First-principles data

[GGA-PBEsol] tetragonal zirconium titanium nitride (Zr4Ti4N5) (space group P-4m2, No. 115), Pb_Ti defect (site 1 of 2), 1/8 substitution: N(E) within ~0.4 eV of EF = 0.550 states/eV per atom
[GGA-PBEsol] hexagonal titanium oxide (TiO) (space group P63/mmc, No. 194), Hf_Ti defect, 1/18 substitution: N(E) within ~0.4 eV of EF = 0.431 states/eV per atom